Computed values

HSE12+SOC predicts that NiTaTi in Fmmm, #69 has a density of states within about 0.2 eV of the Fermi level of 0.616 states/eV per atom. HSE06 gives SnScTe in P4/nmm, #129 a density of states within about 0.2 eV of the Fermi level of 0.348 states/eV per atom. optB88-vdW gives Zr3HfGe2N2 in P3m1, #156 (on the lattice of HfZr3Sn2N2) a density of states within about 0.2 eV of the Fermi level of 0.436 states/eV per atom. HSE06 predicts that Te in Pm-3m, #221 (at 1.5 GPa) has a density of states within about 0.2 eV of the Fermi level of 0.490 states/eV per atom and a mean Fermi velocity of 17.67 10⁵ m/s. r²SCAN predicts that Hf2InN in P63/mmc (+1% biaxial strain in the (11-20) plane) has a density of states within about 0.2 eV of the Fermi level of 0.349 states/eV per atom, an energy relative to the unstrained cell of 3.377 meV/atom and a mean in-plane stress, positive in tension of 3.108 GPa. sX-LDA gives Zn2LaBaSi2 in P-3m1, #164 (-2% biaxial strain in the (0001) plane) a density of states within about 0.2 eV of the Fermi level of 0.558 states/eV per atom. HSEsol gives YMg2Si2 in P4/mmm, #123 (+1.6% biaxial strain in the (001) plane) a density of states within about 0.2 eV of the Fermi level of 0.258 states/eV per atom, an energy relative to the unstrained cell of 5.533 meV/atom and a mean in-plane stress, positive in tension of 2.758 GPa. HSE06 gives Zr2MnFeRu4 in I4/mmm a density of states within about 0.2 eV of the Fermi level of 0.405 states/eV per atom, a spin polarisation near the Fermi level of 50.75 % and a largest spin moment on one atom of 4.104 μB. r²SCAN gives GaSc2P in Cmcm, #63 (+1% biaxial strain in the (001) plane, other dimensions held) a density of states within about 0.2 eV of the Fermi level of 0.481 states/eV per atom, an energy relative to the unstrained cell of 2.352 meV/atom and a mean in-plane stress, positive in tension of 1.934 GPa. HSE06 gives ScPdCuGe2 in I-4m2 (-1.2% biaxial strain in the (001) plane) a density of states within about 0.2 eV of the Fermi level of 0.283 states/eV per atom, an energy relative to the unstrained cell of 1.619 meV/atom and a mean in-plane stress, positive in tension of -1.649 GPa. SCAN predicts that Mg3Ti4 in P6/mmm, #191 (on the lattice of Ti4Al3) has a density of states within about 0.2 eV of the Fermi level of 1.322 states/eV per atom. PBEsol predicts that RhIrScMg in F-43m, #216 has a density of states within about 0.2 eV of the Fermi level of 0.421 states/eV per atom, a mean Fermi velocity of 7.490 10⁵ m/s, a shear modulus (Hill average) of 72.68 GPa, a Young's modulus (Hill average) of 188.7 GPa, an elastic constant C11 of 235.8 GPa and an elastic constant C12 of 115.4 GPa. r²SCAN gives LaYCo in Immm (remark: doubtful: the average over energy may be far from the value at the Fermi level itself, and can even change the other way) a density of states within about 0.2 eV of the Fermi level of 0.830 states/eV per atom. r²SCAN predicts that CoLuSi in P4/nmm, #129 has a density of states within about 0.2 eV of the Fermi level of 0.584 states/eV per atom. LDA predicts that AgTi2 in I4/mmm, #139 (+2% uniaxial strain along [100]) has a density of states within about 0.2 eV of the Fermi level of 0.720 states/eV per atom, a mean Fermi velocity of 3.277 10⁵ m/s, an energy relative to the unstrained cell of 1.579 meV/atom and a uniaxial stress, positive in tension of 1.759 GPa. LDA gives ScIn2Al in I-4m2 a density of states within about 0.2 eV of the Fermi level of 0.571 states/eV per atom and a mean Fermi velocity of 6.249 10⁵ m/s. LDA predicts that As4Te3 in R-3m, #166 (at 1.5 GPa) has a density of states within about 0.2 eV of the Fermi level of 0.104 states/eV per atom. LDA gives AlGa3N2P2 in P3m1, #156 (+1.5% uniaxial strain along [11-20], other dimensions held) a density of states within about 0.2 eV of the Fermi level of 0.088 states/eV per atom. PBEsol gives HgCd2MgTe4 in P2/m, #10 a density of states within about 0.2 eV of the Fermi level of 0.402 states/eV per atom. r2SCAN+SOC gives MnCuGdGe2 in I-4m2, #119 a density of states within about 0.2 eV of the Fermi level of 0.397 states/eV per atom, a largest spin moment on one atom of 6.849 μB and a largest orbital moment on one atom, in size of 0.008 μB. vdW-DF2 predicts that In3ZnBa in I4mm, #107 has a density of states within about 0.2 eV of the Fermi level of 0.448 states/eV per atom. r²SCAN gives ZnAsS in Pmn21, #31 a density of states within about 0.2 eV of the Fermi level of 0.312 states/eV per atom, a Drude plasma energy (mean over directions) of 4.492 eV and a resistivity times mean free path, ρλ (mean over directions) of 17.67 10⁻¹⁶ Ω m². r²SCAN gives Al3Pt4W in P4/mmm, #123 a density of states within about 0.2 eV of the Fermi level of 0.501 states/eV per atom. HSE06 predicts that CGe4Si in P3m1, #156 has a density of states within about 0.2 eV of the Fermi level of 0.054 states/eV per atom. TPSS gives ScZrSnC in P63mc a density of states within about 0.2 eV of the Fermi level of 0.272 states/eV per atom. TM predicts that WV4Ti in F-43m, #216 has a density of states within about 0.2 eV of the Fermi level of 1.632 states/eV per atom. SCAN+rVV10 predicts that CdZnAg2Au4 in I4/mmm, #139 (+3% uniaxial strain along [110], other dimensions held) has a density of states within about 0.2 eV of the Fermi level of 0.280 states/eV per atom. LDA gives TaRuAl in P-62m a density of states within about 0.2 eV of the Fermi level of 0.537 states/eV per atom. r2SCAN+rVV10 gives Al7CuLa2 in P4mm, #99 (remark: doubtful: the average over energy may be far from the value at the Fermi level itself, and can even change the other way) a density of states within about 0.2 eV of the Fermi level of 0.358 states/eV per atom. LDA (VWN) gives BaPdInSi2 in I4mm a density of states within about 0.2 eV of the Fermi level of 0.349 states/eV per atom. HSE06 predicts that MoP2 in C2/m, #12 (-1.5% biaxial strain in the (001) plane) has a density of states within about 0.2 eV of the Fermi level of 0.113 states/eV per atom, an energy relative to the unstrained cell of 8.400 meV/atom and a mean in-plane stress, positive in tension of -6.494 GPa. LDA predicts that RhNiSi4 in R-3m has a density of states within about 0.2 eV of the Fermi level of 0.184 states/eV per atom.